Computed values

compound	space group	case	functional	remark	result
Al4N3P	P-43m	-	optB88-vdW	-	formation energy -1.17 eV per atom
CuAu-ordered Ga<sub>2</sub>PAs	-	lattice parameters set to Al<sub>2</sub>PAs values	PBE	without LO-TO splitting	highest zone-center phonon 333 cm⁻¹